DFT results

YTaN2O (Ima2)
functional: DFT (PBEsol)
static k value: 147.6